Calculated properties

With r²SCAN, we obtain for the (11-20) surface of PtCuAl4 (space group R-3m) (8.2 Å film) a near-Fermi-level density of states (DOS, window half-width ≈ 0.2 eV) of 0.387 states/eV per atom.
With LDA, we obtain for a (111) slab of cubic RuAg₂ (space group No. 225) (7.2 Å film) a theoretical band-gap energy of 0.00 eV.
With HSE06@PBE, we obtain for a (0001) slab of ilmenite-type magnesium metagermanate (space group No. 148) (9.3 Å film) an electron affinity of 1.82 eV.
With r²SCAN, we obtain for α-yttrium trialuminide a theoretical band-gap energy of 0.00 eV.